Relaxed structures from a DFT study of Zr in place of Al at the 180° domain wall on (21-30) in wurtzite AlN

They can include metastable forms and reference structures, such as a clean host or a free molecule. Learned potentials proposed many of the starting structures, and made any amorphous part.

The defect with the wall at one place (Al161N162Zr, charge +1), relaxed in r2SCAN+rVV10:
324
Lattice="14.9181 0 0 0 8.2116 0 -0.0002 2.931 27.5021" pbc="T T T"
N 2.646 0.241 0.374
N 7.617 0.241 0.375
N 12.589 0.241 0.376
Al 4.561 0.252 0.379
Al 9.531 0.252 0.38
Al 14.503 0.252 0.379
N 0.159 1.982 0.712
Al 2.073 1.97 0.714
N 5.132 1.983 0.713
Al 7.046 1.971 0.715
N 10.102 1.983 0.715
Al 12.016 1.97 0.716
N 2.644 5.528 1.394
Al 4.563 5.53 1.401
N 7.614 5.527 1.397
Al 9.534 5.529 1.403
N 12.586 5.527 1.397
Al 14.506 5.53 1.4
N 0.173 7.277 1.707
Al 2.059 7.272 1.697
N 5.146 7.278 1.709
Al 7.032 7.272 1.7
N 10.117 7.278 1.71
Al 12.002 7.272 1.699
N 2.657 2.591 2.385
Al 4.547 2.589 2.379
N 7.629 2.59 2.388
Al 9.518 2.588 2.381
N 12.601 2.59 2.387
Al 14.491 2.588 2.376
N 0.171 4.34 2.719
Al 2.063 4.346 2.712
N 5.145 4.341 2.725
Al 7.035 4.346 2.718
N 10.115 4.341 2.728
Al 12.005 4.346 2.716
N 2.654 7.867 3.396
Al 4.55 7.869 3.399
N 7.625 7.867 3.4
Al 9.521 7.868 3.401
N 12.597 7.867 3.399
Al 14.494 7.868 3.395
N 0.167 1.413 3.731
Al 2.065 1.412 3.731
N 5.14 1.415 3.737
Al 7.037 1.413 3.736
N 10.112 1.415 3.74
Al 12.008 1.412 3.735
N 2.656 4.933 4.41
Al 4.552 4.932 4.412
N 7.626 4.931 4.418
Al 9.521 4.931 4.416
N 12.598 4.931 4.415
Al 14.494 4.932 4.403
N 0.167 6.689 4.746
Al 2.067 6.691 4.741
Al 7.039 6.692 4.748
Al 12.01 6.691 4.746
N 5.141 6.691 4.751
N 10.112 6.691 4.755
N 2.655 2.001 5.426
Al 4.553 2 5.423
N 7.627 2 5.433
Al 9.523 1.999 5.427
N 12.599 2 5.43
Al 14.496 1.998 5.415
N 0.169 3.756 5.75
Al 2.067 3.76 5.752
N 5.143 3.758 5.767
Al 7.039 3.759 5.765
N 10.111 3.758 5.773
Al 12.006 3.758 5.76
N 2.655 7.279 6.441
Al 4.553 7.279 6.438
N 7.626 7.278 6.448
Al 9.523 7.278 6.442
N 12.599 7.277 6.446
Al 14.496 7.277 6.43
N 0.169 0.823 6.77
Al 2.067 0.826 6.768
N 5.14 0.826 6.782
Al 7.037 0.826 6.778
N 10.112 0.826 6.787
Al 12.008 0.825 6.775
N 2.66 4.349 7.448
Al 14.492 4.346 7.423
Al 4.556 4.348 7.45
N 7.626 4.346 7.465
Al 9.522 4.346 7.459
N 12.595 4.345 7.46
N 0.168 6.097 7.786
Al 2.068 6.103 7.782
N 5.142 6.106 7.799
Al 7.039 6.106 7.795
N 10.11 6.105 7.805
Al 12.005 6.104 7.79
Al 14.497 1.41 8.448
N 2.655 1.416 8.47
Al 4.555 1.414 8.467
N 7.625 1.413 8.478
Al 9.52 1.412 8.472
N 12.599 1.412 8.476
N 0.171 3.175 8.768
Al 2.07 3.177 8.784
N 5.143 3.173 8.812
Al 7.039 3.171 8.81
N 10.107 3.172 8.822
Al 12.001 3.17 8.803
N 2.656 6.69 9.484
Al 4.557 6.694 9.483
N 7.625 6.692 9.499
Al 9.521 6.691 9.493
N 12.596 6.687 9.495
Al 14.493 6.68 9.464
N 0.171 8.428 9.793
Al 2.069 8.445 9.803
Al 11.998 8.449 9.815
N 5.142 8.455 9.828
Al 7.037 8.453 9.823
N 10.106 8.453 9.836
Al 14.489 3.779 10.422
N 2.671 3.777 10.482
Al 4.565 3.772 10.489
N 7.613 3.754 10.518
Al 9.512 3.758 10.508
N 12.599 3.756 10.509
Al 2.071 5.525 10.832
N 5.141 5.525 10.85
Al 7.036 5.518 10.843
Al 11.997 5.515 10.84
N 0.167 5.519 10.854
N 10.103 5.516 10.857
N 2.674 9.031 11.507
Al 4.563 9.029 11.519
N 7.616 9.046 11.528
Al 9.509 9.037 11.528
N 12.601 9.038 11.519
Al 14.486 9.006 11.456
N 0.224 2.536 11.677
Al 2.121 2.571 11.781
Al 11.993 2.576 11.85
N 5.108 2.591 11.873
Al 7.016 2.587 11.875
N 10.112 2.583 11.869
N 2.67 6.128 12.529
Al 4.557 6.124 12.538
N 12.606 6.105 12.542
Al 14.484 6.182 12.522
N 7.614 6.1 12.552
Al 9.503 6.107 12.552
N 0.156 7.915 12.85
Al 2.084 7.877 12.845
Al 12.004 7.855 12.847
N 5.127 7.865 12.864
Al 7.047 7.857 12.856
N 10.089 7.855 12.858
Al 4.521 3.197 13.541
N 7.604 3.186 13.546
Al 9.52 3.2 13.539
N 2.496 3.182 13.551
N 12.591 3.171 13.558
Zr 14.701 3.185 13.558
N 5.079 4.928 13.889
Al 7.021 4.914 13.88
N 10.102 4.929 13.88
Al 12.002 4.932 13.88
Al 2.149 5.006 13.906
N 0.212 5.123 13.921
N 2.164 8.434 14.645
N 12.111 8.431 14.635
Al 5.229 8.471 14.642
N 7.141 8.457 14.637
Al 10.188 8.454 14.641
Al 0.26 8.39 14.677
Al 12.641 1.939 15.021
Al 2.726 1.954 15.01
N 4.622 1.994 14.968
Al 7.72 1.972 14.982
N 9.639 1.985 14.973
N 14.581 1.878 15.116
N 2.209 5.531 15.695
Al 5.217 5.532 15.679
N 7.132 5.523 15.651
Al 10.192 5.523 15.671
N 12.119 5.514 15.658
Al 0.298 5.56 15.744
Al 2.776 7.284 15.999
N 4.652 7.29 15.977
Al 7.722 7.27 15.968
N 9.611 7.273 15.972
Al 12.694 7.259 15.983
N 14.583 7.267 16.024
N 7.128 2.585 16.646
Al 0.274 2.565 16.748
N 2.156 2.583 16.674
Al 5.24 2.587 16.651
Al 10.203 2.587 16.659
N 12.098 2.585 16.671
Al 2.769 4.337 17.02
N 4.651 4.338 16.999
Al 7.718 4.345 16.987
N 9.611 4.34 16.991
Al 12.695 4.343 16.997
N 14.597 4.329 16.999
Al 0.265 7.869 17.714
N 2.162 7.867 17.681
Al 5.248 7.868 17.682
N 7.14 7.862 17.664
Al 10.205 7.864 17.676
N 12.104 7.86 17.67
Al 2.76 9.618 18.037
N 4.653 9.626 18.006
Al 7.722 9.621 18.012
N 9.619 9.623 18.007
Al 12.687 9.615 18.036
N 14.585 9.613 18.065
Al 0.265 4.926 18.716
N 2.161 4.926 18.697
Al 5.244 4.929 18.699
N 7.137 4.928 18.681
Al 10.208 4.927 18.692
N 12.108 4.925 18.685
Al 2.753 6.688 19.038
N 4.65 6.689 19.021
Al 7.725 6.688 19.026
N 9.622 6.687 19.021
Al 12.69 6.686 19.034
N 14.591 6.681 19.038
Al 0.265 10.206 19.746
N 2.163 10.209 19.715
Al 5.241 10.21 19.709
N 7.136 10.208 19.699
Al 10.204 10.207 19.71
N 12.101 10.207 19.713
N 4.649 3.756 20.041
Al 7.724 3.756 20.042
N 9.621 3.756 20.038
Al 2.754 3.756 20.057
Al 12.691 3.754 20.051
N 14.591 3.753 20.052
Al 0.263 7.273 20.737
N 2.161 7.275 20.722
Al 5.239 7.275 20.723
N 7.135 7.274 20.713
Al 10.208 7.274 20.722
N 12.106 7.274 20.719
Al 2.754 9.032 21.07
N 4.65 9.034 21.055
Al 7.723 9.034 21.059
N 9.619 9.033 21.056
Al 12.692 9.032 21.07
N 14.591 9.028 21.076
Al 0.263 4.342 21.749
N 2.161 4.343 21.738
Al 5.239 4.342 21.739
N 7.135 4.342 21.729
Al 10.208 4.341 21.737
N 12.105 4.342 21.735
Al 2.752 6.101 22.08
N 4.649 6.101 22.069
Al 7.724 6.101 22.073
N 9.621 6.1 22.069
Al 12.694 6.1 22.078
N 14.592 6.099 22.078
N 7.135 9.621 22.748
Al 0.264 9.619 22.768
N 2.163 9.621 22.755
Al 5.238 9.621 22.755
Al 10.207 9.62 22.755
N 12.105 9.621 22.755
Al 2.753 3.169 23.091
N 4.649 3.169 23.085
Al 7.725 3.169 23.085
N 9.621 3.169 23.084
Al 12.696 3.169 23.09
N 14.593 3.168 23.091
Al 0.265 6.688 23.771
N 2.163 6.686 23.765
Al 5.239 6.688 23.764
N 7.136 6.686 23.761
Al 10.21 6.688 23.765
N 12.107 6.686 23.765
Al 2.755 8.443 24.105
N 4.651 8.445 24.102
Al 7.726 8.443 24.1
N 9.621 8.445 24.103
Al 12.697 8.443 24.105
N 14.594 8.443 24.11
Al 0.267 3.754 24.788
N 2.159 3.76 24.778
Al 5.241 3.754 24.784
N 7.132 3.759 24.774
Al 10.212 3.754 24.784
N 12.103 3.759 24.777
Al 2.757 5.512 25.122
N 4.647 5.51 25.113
Al 7.729 5.512 25.12
N 9.618 5.51 25.114
Al 12.7 5.512 25.123
N 14.59 5.509 25.117
Al 0.271 9.039 25.806
N 2.157 9.034 25.794
Al 5.245 9.04 25.802
N 7.13 9.034 25.791
Al 10.215 9.04 25.802
N 12.101 9.034 25.794
Al 2.742 10.782 26.1
N 4.661 10.785 26.105
Al 7.713 10.783 26.098
N 9.633 10.785 26.105
Al 12.684 10.782 26.1
N 14.604 10.784 26.107
Al 0.257 6.13 26.786
N 2.172 6.118 26.788
Al 5.231 6.13 26.785
N 7.145 6.118 26.787
Al 10.201 6.13 26.785
N 12.115 6.118 26.788
Al 2.745 7.848 27.121
Al 7.716 7.849 27.122
Al 12.687 7.848 27.122
N 4.659 7.859 27.125
N 9.63 7.86 27.127
N 14.601 7.858 27.127

The defect with the wall at one place (Al161N162Zr, charge +1), relaxed in r2SCAN+rVV10:
324
Lattice="14.9181 0 0 0 8.2116 0 -0.0002 2.931 27.5021" pbc="T T T"
N 2.646 0.241 0.375
N 7.618 0.24 0.375
N 12.59 0.24 0.375
Al 4.561 0.252 0.38
Al 9.532 0.252 0.38
Al 14.504 0.252 0.379
N 0.158 1.982 0.712
Al 2.073 1.97 0.715
N 5.132 1.983 0.714
Al 7.047 1.97 0.717
N 10.103 1.983 0.715
Al 12.018 1.97 0.716
N 2.643 5.528 1.396
Al 4.563 5.529 1.403
N 7.615 5.527 1.397
Al 9.534 5.529 1.404
N 12.586 5.527 1.397
Al 14.506 5.529 1.4
N 0.172 7.277 1.707
Al 2.059 7.272 1.698
N 5.146 7.278 1.709
Al 7.032 7.272 1.7
N 10.117 7.278 1.711
Al 12.003 7.272 1.699
N 2.656 2.59 2.386
Al 4.546 2.588 2.38
N 7.629 2.59 2.389
Al 9.518 2.588 2.382
N 12.601 2.59 2.388
Al 14.491 2.588 2.377
N 0.17 4.34 2.721
Al 2.062 4.346 2.715
N 5.144 4.341 2.726
Al 7.034 4.345 2.718
N 10.115 4.341 2.728
Al 12.005 4.345 2.717
N 2.652 7.867 3.397
Al 4.548 7.868 3.399
N 7.624 7.866 3.4
Al 9.52 7.868 3.402
N 12.596 7.866 3.399
Al 14.493 7.868 3.396
N 0.166 1.413 3.734
Al 2.063 1.411 3.733
N 5.139 1.414 3.738
Al 7.036 1.412 3.737
N 10.111 1.414 3.741
Al 12.007 1.411 3.736
N 2.653 4.931 4.413
Al 4.549 4.931 4.414
N 7.625 4.931 4.418
Al 9.52 4.931 4.417
N 12.596 4.931 4.416
Al 14.493 4.931 4.406
N 0.165 6.689 4.747
Al 2.065 6.691 4.742
Al 7.037 6.691 4.747
Al 12.008 6.691 4.746
N 5.138 6.69 4.751
N 10.11 6.691 4.755
N 2.652 2 5.428
Al 4.55 1.999 5.425
N 7.624 1.999 5.433
Al 9.52 1.999 5.428
N 12.596 1.999 5.432
Al 14.494 1.998 5.418
N 0.166 3.756 5.755
Al 2.064 3.758 5.756
N 5.139 3.757 5.769
Al 7.036 3.758 5.765
N 10.109 3.757 5.773
Al 12.005 3.758 5.761
N 2.651 7.278 6.442
Al 4.549 7.278 6.438
N 7.623 7.278 6.447
Al 9.52 7.278 6.442
N 12.596 7.277 6.446
Al 14.493 7.277 6.431
N 0.165 0.823 6.774
Al 2.063 0.825 6.772
N 5.136 0.825 6.784
Al 7.034 0.825 6.779
N 10.109 0.825 6.789
Al 12.005 0.825 6.777
Al 14.49 4.345 7.429
N 2.653 4.346 7.453
Al 4.55 4.346 7.452
N 7.622 4.345 7.465
Al 9.517 4.345 7.458
N 12.593 4.344 7.461
N 0.164 6.098 7.788
Al 2.063 6.103 7.784
N 5.136 6.104 7.798
Al 7.033 6.105 7.793
N 10.107 6.104 7.803
Al 12.002 6.103 7.79
N 2.649 1.413 8.473
Al 4.548 1.413 8.468
N 7.62 1.412 8.479
Al 9.515 1.412 8.473
N 12.594 1.412 8.479
Al 14.493 1.41 8.453
N 0.166 3.174 8.78
Al 2.066 3.174 8.793
N 5.135 3.171 8.814
Al 7.031 3.171 8.809
N 10.103 3.173 8.823
Al 11.998 3.17 8.802
N 2.649 6.689 9.485
Al 4.548 6.692 9.481
N 7.62 6.691 9.493
Al 9.514 6.69 9.488
N 12.593 6.688 9.493
Al 14.49 6.682 9.465
N 0.166 8.432 9.803
Al 2.067 8.445 9.812
Al 7.03 8.45 9.824
Al 11.996 8.447 9.819
N 5.134 8.45 9.828
N 10.103 8.45 9.837
Al 14.487 3.776 10.434
N 2.659 3.771 10.493
Al 4.557 3.766 10.497
N 7.605 3.758 10.514
Al 9.5 3.76 10.506
N 12.593 3.758 10.511
N 0.162 5.521 10.849
Al 2.068 5.525 10.835
N 5.133 5.524 10.845
Al 7.026 5.521 10.838
Al 11.992 5.52 10.838
N 10.099 5.519 10.855
N 2.661 9.025 11.515
Al 4.557 9.03 11.516
N 7.604 9.036 11.528
Al 9.498 9.034 11.521
N 12.592 9.036 11.524
Al 14.485 9.009 11.466
N 0.212 2.548 11.719
Al 2.117 2.571 11.808
Al 11.958 2.572 11.826
N 5.106 2.589 11.875
Al 7.014 2.583 11.863
N 10.081 2.583 11.867
N 2.663 6.124 12.529
Al 4.556 6.111 12.535
N 7.605 6.106 12.542
Al 9.493 6.106 12.544
N 12.598 6.11 12.541
Al 14.486 6.169 12.515
N 0.172 7.907 12.873
Al 2.073 7.876 12.881
N 5.138 7.863 12.88
Al 7.023 7.862 12.884
N 10.099 7.863 12.885
Al 11.987 7.867 12.885
N 2.571 3.172 13.569
Al 4.518 3.177 13.572
N 7.606 3.168 13.561
Al 9.493 3.176 13.571
N 12.512 3.169 13.562
Zr 14.573 3.179 13.582
N 5.088 4.925 13.885
Al 7.028 4.919 13.868
N 10.064 4.931 13.879
Al 2.15 4.984 13.895
Al 11.959 4.951 13.866
N 0.21 5.093 13.906
N 2.662 8.444 14.563
Al 14.507 8.413 14.584
Al 4.58 8.465 14.56
N 7.589 8.462 14.562
Al 9.5 8.473 14.558
N 12.595 8.458 14.558
N 5.095 2.006 14.908
Al 7.027 1.988 14.898
N 10.071 1.992 14.907
Al 11.962 1.953 14.916
N 0.22 1.884 15.03
Al 2.147 1.953 14.96
N 7.14 5.513 15.646
N 12.102 5.511 15.646
N 2.208 5.525 15.684
Al 5.232 5.53 15.671
Al 10.177 5.531 15.667
Al 0.307 5.567 15.724
Al 7.703 7.247 16.002
Al 12.672 7.239 16.011
Al 2.776 7.259 16.023
N 4.679 7.268 16.003
N 9.622 7.266 15.992
N 14.59 7.254 16.032
N 2.213 2.598 16.712
Al 5.228 2.595 16.701
N 7.144 2.587 16.673
Al 10.182 2.596 16.696
N 12.113 2.585 16.67
Al 0.305 2.581 16.772
Al 2.787 4.345 17.019
N 4.661 4.348 17.003
Al 7.722 4.336 16.987
N 9.61 4.345 16.992
Al 12.699 4.332 16.98
N 14.601 4.331 16.981
Al 0.273 7.871 17.695
N 2.165 7.872 17.679
Al 5.256 7.864 17.683
N 7.141 7.864 17.674
Al 10.208 7.866 17.671
N 12.101 7.867 17.67
Al 2.777 9.618 18.042
N 4.659 9.616 18.022
Al 7.726 9.623 18.011
N 9.617 9.62 18.013
Al 12.695 9.623 18.014
N 14.591 9.615 18.046
Al 0.269 4.934 18.706
N 2.165 4.934 18.694
Al 5.252 4.936 18.704
N 7.144 4.931 18.683
Al 10.215 4.933 18.692
N 12.116 4.928 18.672
Al 2.758 6.691 19.042
N 4.653 6.692 19.029
Al 7.732 6.688 19.033
N 9.628 6.691 19.023
Al 12.696 6.688 19.031
N 14.596 6.688 19.03
Al 0.269 10.206 19.739
N 2.166 10.208 19.717
Al 5.249 10.209 19.721
N 7.142 10.208 19.703
Al 10.212 10.207 19.712
N 12.109 10.206 19.702
N 4.653 3.757 20.041
Al 7.73 3.757 20.043
N 9.628 3.757 20.036
Al 12.696 3.755 20.041
N 14.596 3.755 20.041
Al 2.756 3.758 20.053
Al 0.266 7.275 20.732
N 2.164 7.278 20.723
Al 5.244 7.277 20.727
N 7.14 7.276 20.718
Al 10.213 7.276 20.723
N 12.111 7.275 20.716
Al 2.757 9.035 21.073
N 4.654 9.035 21.062
Al 7.729 9.035 21.062
N 9.626 9.034 21.058
Al 12.696 9.034 21.064
N 14.594 9.031 21.07
Al 0.267 4.343 21.743
N 2.164 4.344 21.736
Al 5.243 4.343 21.74
N 7.139 4.343 21.73
Al 10.213 4.343 21.736
N 12.111 4.343 21.728
Al 2.755 6.102 22.08
N 4.652 6.101 22.072
Al 7.728 6.102 22.075
N 9.625 6.101 22.069
Al 12.698 6.101 22.075
N 14.596 6.1 22.074
Al 0.266 9.62 22.765
N 2.165 9.623 22.757
Al 5.242 9.622 22.759
N 7.139 9.622 22.751
Al 10.212 9.621 22.756
N 12.11 9.622 22.751
Al 2.756 3.171 23.09
N 4.652 3.171 23.086
Al 7.729 3.171 23.086
N 9.625 3.171 23.084
Al 12.699 3.17 23.086
N 14.596 3.17 23.087
Al 0.267 6.688 23.769
N 2.165 6.687 23.766
Al 5.242 6.689 23.767
N 7.139 6.686 23.763
Al 10.213 6.688 23.765
N 12.11 6.686 23.762
Al 2.757 8.444 24.106
N 4.653 8.445 24.105
Al 7.729 8.444 24.102
N 9.625 8.445 24.104
Al 12.7 8.443 24.102
N 14.596 8.444 24.108
Al 0.269 3.755 24.786
N 2.161 3.76 24.777
Al 5.244 3.755 24.785
N 7.134 3.76 24.775
Al 10.215 3.755 24.784
N 12.106 3.76 24.774
Al 2.758 5.513 25.123
N 4.648 5.511 25.115
Al 7.731 5.513 25.122
N 9.621 5.511 25.114
Al 12.703 5.512 25.121
N 14.592 5.51 25.115
Al 0.273 9.04 25.805
N 2.159 9.034 25.795
Al 5.247 9.04 25.804
N 7.132 9.034 25.793
Al 10.218 9.04 25.803
N 12.103 9.034 25.793
Al 2.743 10.783 26.1
N 4.663 10.785 26.106
Al 7.715 10.783 26.099
N 9.635 10.786 26.105
Al 12.686 10.783 26.099
N 14.606 10.785 26.105
Al 0.258 6.13 26.786
N 2.173 6.118 26.788
Al 5.232 6.13 26.786
N 7.146 6.118 26.788
Al 10.203 6.13 26.786
N 12.117 6.117 26.788
Al 2.745 7.848 27.123
Al 7.717 7.849 27.123
Al 12.688 7.848 27.122
N 4.66 7.86 27.127
N 9.631 7.86 27.128
N 14.602 7.859 27.127

The defect with the wall at one place (Al161N162Zr, charge +1), relaxed in r2SCAN+rVV10:
324
Lattice="14.9181 0 0 0 8.2116 0 -0.0002 2.931 27.5021" pbc="T T T"
N 2.646 0.241 0.375
N 7.619 0.24 0.376
N 12.59 0.24 0.375
Al 4.561 0.252 0.38
Al 9.533 0.252 0.381
Al 14.504 0.252 0.379
N 0.159 1.982 0.713
Al 2.073 1.97 0.715
N 5.132 1.983 0.714
Al 7.047 1.97 0.717
N 10.103 1.983 0.715
Al 12.018 1.97 0.716
N 2.643 5.527 1.395
Al 4.563 5.529 1.402
N 7.615 5.527 1.397
Al 9.534 5.529 1.403
N 12.586 5.527 1.396
Al 14.506 5.529 1.4
N 0.172 7.277 1.707
Al 2.059 7.272 1.698
N 5.146 7.278 1.71
Al 7.032 7.272 1.7
N 10.117 7.278 1.711
Al 12.003 7.272 1.699
N 2.656 2.59 2.386
Al 4.547 2.588 2.38
N 7.629 2.589 2.389
Al 9.518 2.588 2.382
N 12.601 2.589 2.388
Al 14.491 2.587 2.377
N 0.171 4.34 2.721
Al 2.062 4.345 2.714
N 5.144 4.34 2.726
Al 7.034 4.345 2.718
N 10.115 4.341 2.728
Al 12.005 4.345 2.716
N 2.652 7.866 3.397
Al 4.548 7.868 3.4
N 7.624 7.866 3.4
Al 9.52 7.868 3.402
N 12.596 7.866 3.4
Al 14.493 7.867 3.397
N 0.166 1.412 3.734
Al 2.063 1.411 3.733
N 5.139 1.414 3.739
Al 7.036 1.411 3.737
N 10.111 1.414 3.741
Al 12.007 1.411 3.736
N 2.653 4.931 4.412
Al 4.549 4.931 4.413
N 7.625 4.93 4.418
Al 9.52 4.93 4.416
N 12.596 4.93 4.416
Al 14.493 4.93 4.405
N 0.165 6.688 4.747
Al 2.065 6.69 4.742
Al 7.037 6.691 4.748
Al 12.008 6.69 4.747
N 5.138 6.69 4.752
N 10.11 6.69 4.755
N 2.652 1.999 5.429
Al 4.55 1.999 5.425
N 7.624 1.999 5.434
Al 9.52 1.998 5.429
N 12.596 1.998 5.433
Al 14.494 1.997 5.418
N 0.166 3.755 5.754
Al 2.064 3.758 5.755
N 5.139 3.757 5.768
Al 7.036 3.758 5.764
N 10.109 3.757 5.773
Al 12.005 3.757 5.761
N 2.651 7.277 6.442
Al 4.549 7.277 6.438
N 7.623 7.277 6.448
Al 9.52 7.277 6.443
N 12.596 7.276 6.448
Al 14.493 7.275 6.432
N 0.165 0.821 6.775
Al 2.063 0.824 6.772
N 5.136 0.824 6.784
Al 7.034 0.824 6.779
N 10.109 0.825 6.789
Al 12.006 0.824 6.777
Al 14.49 4.344 7.428
N 2.653 4.346 7.452
Al 4.55 4.345 7.451
N 7.622 4.345 7.464
Al 9.517 4.345 7.458
N 12.594 4.344 7.461
N 0.164 6.096 7.789
Al 2.064 6.102 7.785
N 5.136 6.104 7.799
Al 7.034 6.104 7.794
N 10.107 6.104 7.805
Al 12.002 6.102 7.792
N 2.649 1.412 8.474
Al 4.548 1.412 8.469
N 7.62 1.411 8.48
Al 9.515 1.411 8.474
N 12.595 1.41 8.48
Al 14.493 1.408 8.453
N 0.167 3.172 8.777
Al 2.067 3.173 8.79
N 5.135 3.171 8.812
Al 7.031 3.17 8.808
N 10.104 3.171 8.822
Al 11.998 3.17 8.802
N 2.649 6.688 9.486
Al 4.548 6.691 9.482
N 7.62 6.691 9.496
Al 9.515 6.689 9.49
N 12.593 6.686 9.496
Al 14.49 6.68 9.467
N 0.166 8.43 9.804
Al 2.067 8.443 9.813
Al 7.03 8.45 9.825
N 10.102 8.45 9.839
Al 11.996 8.445 9.82
N 5.134 8.45 9.83
Al 14.487 3.775 10.431
N 2.66 3.77 10.489
Al 4.557 3.766 10.493
N 7.606 3.757 10.512
Al 9.499 3.759 10.504
N 12.595 3.756 10.509
Al 2.07 5.523 10.838
N 5.133 5.523 10.846
Al 7.028 5.52 10.843
Al 11.995 5.518 10.844
N 0.161 5.517 10.854
N 10.101 5.515 10.856
N 2.661 9.024 11.517
Al 4.559 9.029 11.521
N 7.604 9.038 11.53
Al 9.498 9.033 11.525
N 12.592 9.038 11.526
Al 14.486 9.004 11.468
N 0.215 2.544 11.711
Al 2.119 2.572 11.804
Al 11.958 2.575 11.826
N 5.106 2.591 11.871
Al 7.015 2.588 11.863
N 10.082 2.585 11.864
N 2.658 6.118 12.532
Al 4.556 6.112 12.532
N 7.605 6.1 12.546
Al 9.498 6.106 12.54
N 12.594 6.103 12.548
Al 14.488 6.17 12.518
N 0.164 7.91 12.883
Al 2.071 7.874 12.879
N 5.132 7.865 12.888
Al 7.024 7.86 12.88
N 10.095 7.864 12.888
Al 11.988 7.864 12.878
N 2.567 3.177 13.562
Al 4.521 3.173 13.566
N 7.606 3.174 13.559
Al 9.498 3.169 13.567
N 12.512 3.169 13.56
Zr 14.576 3.173 13.569
N 5.112 4.926 13.9
Al 7.013 4.927 13.904
N 10.086 4.933 13.903
Al 2.121 4.991 13.921
Al 11.957 4.96 13.914
N 0.223 5.097 13.935
N 2.667 8.431 14.585
Al 4.555 8.445 14.591
N 7.608 8.449 14.578
N 12.6 8.443 14.578
Al 14.484 8.399 14.619
Al 9.491 8.45 14.59
N 5.089 1.999 14.9
Al 7.029 1.989 14.888
N 10.067 1.986 14.9
Al 11.961 1.958 14.907
N 0.209 1.889 15.02
Al 2.147 1.96 14.95
N 2.664 5.539 15.601
Al 4.579 5.548 15.593
N 7.594 5.528 15.576
Al 9.505 5.547 15.581
N 12.594 5.528 15.576
Al 14.501 5.581 15.637
Al 2.087 7.267 15.942
N 5.131 7.282 15.927
Al 7.042 7.266 15.921
N 10.092 7.275 15.916
Al 12 7.259 15.922
N 0.169 7.28 15.96
N 2.206 2.593 16.704
Al 5.23 2.597 16.691
N 7.14 2.58 16.665
Al 10.181 2.599 16.686
N 12.106 2.576 16.664
Al 0.303 2.586 16.764
Al 2.77 4.329 17.039
N 4.677 4.334 17.019
Al 7.704 4.314 17.018
N 9.623 4.334 17.007
Al 12.68 4.303 17.018
N 14.607 4.316 17.009
Al 0.268 7.882 17.737
N 2.185 7.88 17.709
Al 5.237 7.874 17.715
N 7.155 7.868 17.694
Al 10.194 7.875 17.707
N 12.119 7.868 17.688
Al 2.781 9.616 18.037
N 4.658 9.623 18.019
Al 7.728 9.616 18.006
N 9.615 9.624 18.01
Al 12.699 9.614 18.009
N 14.589 9.621 18.044
Al 0.273 4.934 18.698
N 2.163 4.939 18.694
Al 5.253 4.935 18.698
N 7.14 4.934 18.689
Al 10.214 4.933 18.685
N 12.108 4.93 18.679
Al 2.763 6.693 19.038
N 4.652 6.687 19.031
Al 7.732 6.69 19.028
N 9.623 6.686 19.026
Al 12.698 6.689 19.025
N 14.592 6.684 19.032
Al 0.271 10.213 19.739
N 2.167 10.213 19.714
Al 5.25 10.215 19.72
N 7.144 10.211 19.7
Al 10.213 10.212 19.711
N 12.11 10.209 19.698
N 4.654 3.76 20.042
Al 7.731 3.757 20.047
N 9.628 3.76 20.037
Al 12.697 3.756 20.046
N 14.597 3.76 20.043
Al 2.758 3.76 20.055
Al 0.268 7.274 20.735
N 2.165 7.277 20.724
Al 5.246 7.277 20.73
N 7.141 7.275 20.718
Al 10.215 7.275 20.726
N 12.111 7.274 20.715
Al 2.756 9.036 21.069
N 4.654 9.036 21.058
Al 7.729 9.035 21.059
N 9.627 9.035 21.054
Al 12.696 9.034 21.06
N 14.595 9.031 21.066
Al 0.267 4.345 21.743
N 2.165 4.346 21.736
Al 5.243 4.344 21.741
N 7.14 4.344 21.732
Al 10.213 4.343 21.736
N 12.111 4.343 21.73
Al 2.755 6.104 22.081
N 4.652 6.102 22.073
Al 7.728 6.103 22.076
N 9.625 6.101 22.07
Al 12.698 6.102 22.075
N 14.596 6.101 22.075
N 7.14 9.622 22.749
N 12.11 9.622 22.749
Al 0.266 9.621 22.763
N 2.165 9.623 22.755
Al 5.242 9.622 22.758
Al 10.212 9.622 22.755
Al 2.756 3.171 23.09
N 4.652 3.171 23.086
Al 7.729 3.171 23.086
N 9.625 3.171 23.084
Al 12.7 3.17 23.086
N 14.597 3.17 23.087
Al 0.268 6.689 23.77
N 2.165 6.688 23.767
Al 5.242 6.689 23.768
N 7.139 6.687 23.764
Al 10.213 6.689 23.766
N 12.11 6.686 23.763
Al 2.757 8.445 24.105
N 4.653 8.446 24.104
Al 7.729 8.444 24.101
N 9.625 8.446 24.102
Al 12.7 8.444 24.101
N 14.597 8.445 24.107
Al 0.27 3.755 24.786
N 2.161 3.761 24.777
Al 5.244 3.755 24.785
N 7.135 3.76 24.775
Al 10.215 3.755 24.784
N 12.106 3.76 24.774
Al 2.759 5.513 25.123
N 4.649 5.511 25.115
Al 7.731 5.513 25.122
N 9.621 5.511 25.114
Al 12.703 5.512 25.121
N 14.593 5.51 25.116
Al 0.273 9.04 25.804
N 2.159 9.035 25.794
Al 5.247 9.04 25.803
N 7.133 9.034 25.792
Al 10.218 9.04 25.802
N 12.103 9.034 25.792
Al 2.743 10.783 26.1
N 4.663 10.785 26.106
Al 7.715 10.783 26.099
N 9.635 10.786 26.106
Al 12.687 10.783 26.099
N 14.606 10.785 26.105
Al 0.258 6.13 26.786
N 2.173 6.118 26.789
Al 5.232 6.13 26.787
N 7.147 6.118 26.788
Al 10.203 6.13 26.786
N 12.117 6.117 26.788
Al 2.746 7.849 27.122
Al 7.718 7.849 27.122
Al 12.688 7.848 27.121
N 4.66 7.86 27.127
N 9.632 7.86 27.128
N 14.602 7.859 27.126
